Simulation summary

- tetragonal SrIr$_{2}$In$_{2}$ [I4/mmm]: DFT (r2SCAN) (remark: metallic, and in good metals electrons carry most of the heat) electronic contribution to the thermal conductivity at 300 K (Wiedemann–Franz law) 42 W m⁻¹ K⁻¹, Pugh's ratio B/G 3.16, longitudinal wave velocity 3.84 km s⁻¹, sound velocity v$_{T}$ (shear mode) 1.81 km s⁻¹, v$_{m}$ 2.04 km s⁻¹, characteristic Debye temperature Θ 215 K, glass limit of κ$_{lat}$ 0.52 W m⁻¹ K⁻¹
- NiGa2MoO6 [C2/c]: r2SCAN+U net magnetic moment μ 0.0 μB/atom
- monoclinic Y$_{2}$Br$_{2}$F [C2/m]: hybrid DFT (HSE06) calculated smallest valence-to-conduction band separation at the same k-point 1.20 eV, calculated band-gap energy (incl. SOC) 1.05 eV
- monoclinic silver antimony selenide [Cm]: r2SCAN+rVV10 electron occupation of the 4d subshell per silver atom 9.9, occupied Ag 4d band center relative to the Fermi level -3.59 eV, electron occupation of the 5s subshell per antimony atom 1.8, occupied Sb 5s band center relative to the Fermi level -9.19 eV, electron occupation of the 5p subshell per antimony atom 2.6, electron occupation of the 4p subshell per selenium atom 4.6
- hexagonal Y$_{5}$Mg$_{4}$ [P6$_{3}$/mcm]: DFT (r2SCAN) net magnetic moment μ 0.0 μB/atom
- monoclinic CeCmCl$_{5}$ [P2$_{1}$/m]: r2SCAN+U effective hole mass parallel to a 2.3 m0, m$_{h}$* (∥ b) 4.8 m0
- monoclinic K$_{2}$Lu(CO$_{3}$)(PO$_{4}$) [P2$_{1}$/m]: DFT (r2SCAN) a-axis electron effective mass 0.55 m0, m$_{e}$* along b 0.61 m0, m$_{e}$* along c 0.63 m0
- W17O47 [P2/m]: r2SCAN+U formation energy per atom -2.2 eV/atom
- monoclinic Li$_{3}$SmHo$_{2}$S$_{6}$ [C2/m]: hybrid DFT (HSE06) (remark: 4f levels left out) calculated smallest valence-to-conduction band separation at the same k-point 3.32 eV
- orthorhombic Ag$_{2}$Au$_{4}$Zn [Cmmm]: DFT (r2SCAN) formation energy per atom -0.1 eV/atom
- triclinic CaVF$_{6}$ [P$\bar{1}$]: r2SCAN+U m(V) 0.79 μB
- tetragonal CrTiSbO$_{6}$ [P4$_{2}$nm]: r2SCAN+U electron occupation of the 3d subshell per chromium atom 4.0, centre of gravity of the occupied Cr 3d states with respect to the top of the valence band -2.13 eV, electron occupation of the 3d subshell per titanium atom 1.8, centre of gravity of the occupied Ti 3d states with respect to the top of the valence band -4.05 eV, electron occupation of the 5s subshell per antimony atom 0.7, centre of gravity of the occupied Sb 5s states with respect to the top of the valence band -8.78 eV
- L12 ScPt3 [Pm-3m]: DFT (r2SCAN) avg. Bader vol. (Sc) 9.1 Å³, avg. Bader vol. (Pt) 17.9 Å³
- monoclinic C$_{11}$H$_{13}$FO$_{4}$ [C2]: r2SCAN+rVV10 electron occupation of the 2p subshell per carbon atom 2.7, centre of gravity of the occupied C 2p states with respect to the top of the valence band -4.93 eV, electron occupation of the 1s subshell per hydrogen atom 0.6, centre of gravity of the occupied H 1s states with respect to the top of the valence band -5.68 eV, electron occupation of the 2p subshell per oxygen atom 4.7, centre of gravity of the occupied O 2p states with respect to the top of the valence band -4.05 eV
- rhombohedral YPt$_{4}$GaAl$_{2}$ [R$\bar{3}$m]: DFT (r2SCAN) L* (CIELAB colour) 85, CIELAB a* -3, CIE 1976 b* coordinate 9, colour coordinate C* (CIELAB) 10
- monoclinic FePt$_{3}$Al [C2/c]: DFT (r2SCAN) net magnetic moment μ 0.8 μB/atom
- orthorhombic Sr$_{2}$CoCuSn$_{4}$ [Amm2], 119Sn Mössbauer spectrum: DFT (r2SCAN) mean isomer shift δ with respect to CaSnO$_{3}$ or SnO$_{2}$ 1.94 mm/s
- K2MnI2Br4 [C2/m]: r2SCAN+U+rVV10 electron occupation of the 3p subshell per potassium atom 6.0, occupied K 3p band center relative to the Fermi level -12.67 eV, electron occupation of the 3d subshell per manganese atom 5.2, occupied Mn 3d band center relative to the Fermi level -4.11 eV, electron occupation of the 5p subshell per iodine atom 5.3, occupied I 5p band center relative to the Fermi level -1.29 eV
- cubic Cs$_{2}$HgTeBr$_{6}$ [Fm$\bar{3}$m]: r2SCAN+rVV10 reflectivity (450 nm) 25 %, reflectivity (550 nm) 27 %, reflectivity (633 nm) 61 %, reflectivity (650 nm) 63 %
- monoclinic BaPd$_{2}$Sn$_{2}$ [C2/m]: DFT (r2SCAN) interband part of Im ε(ω) at a photon energy of 0.5 eV 35, interband part of Im ε(ω) at a photon energy of 0.75 eV 23, interband part of Im ε(ω) at a photon energy of 1 eV 21, interband part of Im ε(ω) at a photon energy of 1.25 eV 22, interband part of Im ε(ω) at a photon energy of 1.5 eV 17, interband part of Im ε(ω) at a photon energy of 2 eV 13
- rhombohedral Tl$_{4}$PaNp$_{3}$O$_{12}$ [R$\bar{3}$]: r2SCAN+U electron occupation of the 6s subshell per thallium atom 1.8, centre of gravity of the occupied Tl 6s states with respect to the top of the valence band -3.41 eV, electron occupation of the 6p subshell per thallium atom 0.5, centre of gravity of the occupied Tl 6p states with respect to the top of the valence band -3.27 eV, electron occupation of the 6d subshell per protactinium atom 1.7, centre of gravity of the occupied Pa 6d states with respect to the top of the valence band -4.06 eV
- BaMg9In2 [I41/amd]: DFT (r2SCAN) PDOS(E$_{F}$) of barium 5d orbitals per eV per atom of Ba 1.12, PDOS(E$_{F}$) of indium 5s orbitals per eV per atom of In 0.10, PDOS(E$_{F}$) of indium 5p orbitals per eV per atom of In 0.32
- hexagonal Y$_{3}$Ni$_{7}$B$_{2}$ [P6$_{3}$/mmc]: DFT (r2SCAN) ⟨q$_{Bader}$⟩(Y) 1.54 e, ⟨q$_{Bader}$⟩(Ni) -0.56 e, ⟨q$_{Bader}$⟩(B) -0.36 e
- orthorhombic SrAuZn$_{2}$Ga [Imm2]: DFT (r2SCAN) ⟨q$_{Bader}$⟩(Sr) 1.42 e, ⟨q$_{Bader}$⟩(Au) -1.02 e, ⟨q$_{Bader}$⟩(Zn) -0.12 e, ⟨q$_{Bader}$⟩(Ga) -0.16 e
- hexagonal WOs$_{3}$ [P6$_{3}$/mmc]: DFT (r2SCAN) density of states at the Fermi level 0.79 per eV per atom
- rhombohedral MgInAs [R$\bar{3}$m]: hybrid DFT (HSE06) calculated band-gap energy (incl. SOC) 0.00 eV
- triclinic C$_{10}$H$_{5}$IO$_{3}$ [P$\bar{1}$]: r2SCAN+rVV10 formation energy relative to the convex hull 308 meV per atom, atomization energy per atom 5.37 eV/atom, density ρ 2.33 g/cm³, ΔH$_{f}$ (incl. SOC) -0.167 eV/atom
- orthorhombic TiMnCo [Imma]: DFT (r2SCAN) product of resistivity and electron mean free path along the least favourable axis 20.5 ×10⁻¹⁶ Ω m², transport spin polarization 32 %
- BaCa2ZnS4 [Cmcm]: DFT (r2SCAN) electron effective mass m$_{n}$* (density of states) 0.52 m0, conduction band effective density of states N$_{c}$ at 300 K 9.4e+18 cm⁻³, energy separation between the two lowest conduction bands 0.20 eV, effective mass of holes 1.0 m0, density-of-states mass m$_{d}$* for holes 1.3 m0, effective valence band density of states (300 K) 3.5e+19 cm⁻³
- CaNi3B2 [P6/mmm]: DFT (r2SCAN) Drude plasma frequency 4.29 eV, root mean square (RMS) electron velocity on the Fermi surface 4.27 ×10⁵ m/s, bulk resistivity × electron mean free path 13.8 ×10⁻¹⁶ Ω m², lowest Drude plasma frequency 2.83 eV, highest plasma frequency ω$_{p}$ in any direction 6.26 eV, ρ × λ (best axis) 8.19 ×10⁻¹⁶ Ω m²
- rhombohedral Rb$_{2}$Mg$_{3}$CdF$_{12}$ [R$\bar{3}$m]: DFT (r2SCAN) ab-plane effective electron mass 9.7 m0, m$_{e}$* along c 12 m0
- monoclinic Na2MgPuTe4 [P2/m, No. 10]: r2SCAN+rVV10 magnitude of the spin contribution to the plutonium magnetic moment in the presence of SOC 4.31 μB